Computed values

transition-state theory on ωB97M-V//r²SCAN+rVV10 gives HfCl4 adsorbed on a full inhibitor layer of pyridine (bound by pyridine + H* → C5H6N*; 1.4 per nm²), less one molecule per cell, on non-crystalline TiO$_{2}$ with 4.1 surface OH groups per square nanometer (A = 1.46 nm², P = 10 Pa) (remark: not checked against measurements; one patch of a glass that a learned potential made; with estimated vibrations) a log10 of the equilibrium fractional coverage by the intact molecule at 250 °C, ignoring reactions of 0.0.